Computed values

Task: estimate the r²SCAN result for Ni$_2$PtAl$_2$Si (space group No. 164).
Answer: ρ 8.75 g cm⁻³, energy above the convex hull of competing phases 150 meV atom⁻¹, cohesive energy E$_c$ 5.10 eV atom⁻¹ and N(E$_F$) 0.29 per eV per atom

Task: estimate the r²SCAN result for Rh$_2$ZnTe (001) (space group No. 139).
Answer: workfunction 4.35 eV